Within HSE06 ΔSCF on r2SCAN+rVV10 geometries, a Si atom (in C3H9Si; bonded to 3 C, and to O of the surface) of reacted SiMe3(NHSiMe3) (split into C3H10NSi (on Hf) and C3H9Si (on O)) on bare monoclinic HfO2(001) (coverage 0.95 per nm²) (remark: not checked against measurements; the surface is metastable, as it has a lower form; other products may be lower) is found to have a Si 2p3/2 CLS vs. Si bonded to N and 3 C in gas-phase SiMe3(NHSiMe3) of 0.52 eV. An O atom (neighbours Ga at 1.80 Å (which has 3 O), Ga at 1.84 Å (4 O), Zn at 2.00 Å (4 O); 2.81 Å from the defect) at an O vacancy (charge +1; the missing O was bonded to 2 Ga and 1 Zn; nearest metals Ga at 1.7 Å, Ga at 1.7 Å, Zn at 2.1 Å, Zn at 3.6 Å and Zn at 3.8 Å) in amorphous Ga-Zn oxide (Ga:Zn = 2:1) was studied in r2SCAN (remark: not checked against measurements; a learned potential made the glass; this form is never the stable one in HSE06), where its ¹⁷O isotropic hyperfine coupling constant equals -34.5 MHz, its ¹⁷O hyperfine tensor eigenvalue closest to zero equals -24.5 MHz, its principal value of A(¹⁷O) with the second-largest magnitude equals -24.9 MHz and its ¹⁷O HFC tensor principal value of greatest magnitude equals -54.1 MHz. W randomly substituted for Rh in RhAl [Pm-3m, #221] (concentration 6% on the rhodium sublattice, 2.8 per 100 sites overall) was studied in PBEsol, where its root mean square deviation (RMSD) of atomic positions from the lattice sites equals 0.04 Å and its maximum principal strain across cells, referenced to the volume-matched perfect crystal, with an uncertainty of up to 2 percentage points equals 0.3 %. Within r2SCAN, an O atom (bonded to 1 In and 2 Ga at 1.81 to 2.13 Å) in amorphous oxide of In and Ga in the atomic ratio 1:1 (quenched structure 8, no defects) (remark: such values missed their lab check; a learned potential made the glass) is found to have a ¹⁷O quadrupolar coupling constant C_Q of 5.95 MHz and an asymmetry parameter of the nuclear quadrupole interaction of 0.19. Within PBEsol on rescaled r2SCAN geometries, an isolated 0.71 nm thick (111) slab of Ag [Fm-3m, #225] (3 layers of atoms, upper face decorated with ordered hydrogen adatoms (6.9 nm⁻²), J ∥ [10-1], T = 300 K) (remark: not checked against measurements) is found to have a G<sub>ball</sub>/W of 4.79 G₀/nm, a ballistic conductance per unit cross-sectional area of 0.529 ×10¹⁵ S/m², an area-normalized ballistic conductance relative to bulk of 0.572, a σ/σ<sub>bulk</sub> (same constant τ) of 0.405 and a G<sub>bal</sub>/G<sub>bal</sub>,clean along the same crystal direction of 0.536. Within RPBE//rev-vdW-DF2, the elementary step Al(CH<sub>3</sub>)<sub>3</sub>Cl* + * → Al(CH<sub>3</sub>)<sub>2</sub>Cl* + CH<sub>3</sub>* on W(110) (remark: a bond is so stretched that an adsorbate may be little more than its pieces) is found to have an intrinsic activation energy of the surface step, from the adsorbed reactant of 0.03 eV. An O atom (bonded to H and C; donating an H bond to O) of intact adsorbed CF3COOH on clean (101) face of TiO<sub>2</sub> in the anatase structure (coverage = 0.86/nm2) was studied in r2SCAN ΔSCF on r2SCAN+rVV10 geometries (remark: not checked against measurements), where its ΔE<sub>B</sub>(O 1s) referenced to gas-phase CF<sub>3</sub>COOH (O bonded to H and C) equals -2.28 eV, its ΔE<sub>IS</sub>(O 1s) relative to O bonded to H and C in gaseous CF<sub>3</sub>COOH equals -0.28 eV and its final-state (screening) part of the O 1s shift relative to O bonded to H and C in gaseous CF<sub>3</sub>COOH equals -2.00 eV. the reactant complex of the gas-phase insertion ScCp2Cl + SiCl2 → Sc(SiCl3)Cp2 (S = 0) was studied in PBE0-D3(BJ)//ωB97X-D3(BJ) (remark: not checked against measurements), where its 298 K enthalpy referenced to the isolated reactants equals -120.9 kJ mol⁻¹. the aqueous oxidation of the Si-P bond of SiH2(OH)-PH2 (a cluster model of phosphorus-doped silicon) by peracetic acid with HF (3 extra waters included explicitly, relative to the preassociated etchant at 1 M, multistep oxidation path) was studied in r2SCAN-D4/SMD//B3LYP-D4 (remark: this method missed its lab check; a lower path may exist), where its ΔG‡ at 25 °C (maximum rise in G from the reactants or any prior minimum) equals 52.7 kJ mol⁻¹ and its base-10 logarithm of the per-bond Eyring rate in s⁻¹ at 25 °C and a pre-associated etchant concentration of 1 mol L⁻¹ equals 3.6. Within r2SCAN, polar orthorhombic (Pca21) Hf<sub>0.5</sub>Zr<sub>0.5</sub>O<sub>2</sub> with Sr on 3.12% of the cation sites and compensating vacancies on 1.56% of the O sites ((001) film with ε<sub>xx</sub> = ε<sub>yy</sub> = -1% in the film plane, one Zr<sub>16</sub>Hf<sub>15</sub>SrO<sub>63</sub> SQS supercell, all polar units switched together via the tetragonal phase) (remark: the same calculation in r2SCAN+rVV10 missed its lab check; real films switch at far lower fields) is found to have a homogeneous-switching coercive field from the path's steepest slope, forward of 12.9 MV/cm and an intrinsic coercive field for backward switching, from the steepest slope of the energy path of 10.2 MV/cm. Be-substituted GaP (F-43m, 1.56% Be occupancy on the Ga site, 3.9×10²⁰ cm⁻³) (neutral dopants arranged periodically, cell fixed to the undoped r2SCAN cell) was studied in r2SCAN (remark: the same calculation in HSE06 missed its lab check), where its effect of spin-orbit interaction on the optical effective mass m*<sub>opt</sub> (pure host, rigid bands, equal hole count) equals 7 %. Within LDA, α-PbO2-type TiO2 with 1 P for Ti and 1 N for O in 16 formula units (lowest arrangement found, stress-free) (remark: the same calculation in r2SCAN+rVV10 missed its lab check; the rutile cell is partly reconstructed; the rutile cell can't hold a distortion that may lower it; these methods wrongly put other TiO2 phases below rutile; the α-PbO2-type cell's phonons weren't tested) is found to have a relative phase energy E − E(rutile) of -10.3 meV per formula unit. the reaction Si3H8* → SiH3SiH2* + SiH3* on Si-terminated CoSi2(111) precovered with 1.3 iPr-amd per nm² (1.49 nm² cell, iPr-amd: N,N'-diisopropylacetamidinate) was studied in harmonic transition-state theory on rev-vdW-DF2 (remark: this method missed its lab check on clean surfaces' barriers; a lower path, on which other bonds change too, may exist; only an estimate, as no saddle converged), where its log10 k<sub>fwd</sub> (s⁻¹) at 200 °C equals 5.0, its log10 k<sub>fwd</sub> (s⁻¹) at 300 °C equals 6.1, its log10 k<sub>fwd</sub> (s⁻¹) at 400 °C equals 6.9, its 300 °C reverse rate constant per site at unit coverages, log10(k/s⁻¹) equals -3.3 and its log10 γ (reaction probability per gas-phase collision with the surface, no blocking by the layer, 300 °C) equals -7.3. Within r2SCAN + T-matrix and Boltzmann transport, a fluorine-for-phosphorus substitution (F<sub>P</sub>) in zinc-blende BP (1E20 defects/cm3, defect charge -1 e, 1 unpaired e⁻, F relaxed away from the ideal site, free-carrier scattering not included) (remark: this method missed its lab check on dopants that give free carriers; leaves out scattering by the defect's spin or reorientation) is found to have a k<sub>L</sub> (T = 300 K, boundary scattering length 20 nm) of 24.5 W m⁻¹ K⁻¹, a k<sub>L</sub> (T = 300 K, boundary scattering length 100 nm) of 49.3 W m⁻¹ K⁻¹ and a k<sub>L</sub> (T = 300 K, boundary scattering length 1000 nm) of 83.0 W m⁻¹ K⁻¹. CuI [F-43m, #216] (tensile loading in the [111] direction, uniaxial stress state) was studied in r2SCAN, where its minimum phonon frequency over q-points commensurate with a small supercell at a tensile strain of 13.8% (excluding acoustic modes at Γ, imaginary given as negative) equals 1.05 THz. An ordered monolayer of the sulfonic acid C4H10O3S (R-SO3H → RSO3* + ½ H2, R = butyl) on bare RuAl(110) (3.19 molecules per nm², 2 per cell) was studied in BEEF-vdW on rev-vdW-DF2 geometries (remark: this kind of calculation missed its lab check; r2SCAN+rVV10's magnetism here may be an artefact; such changes were mostly too negative), where its change in work function after coating (Δφ) equals -1.91 eV.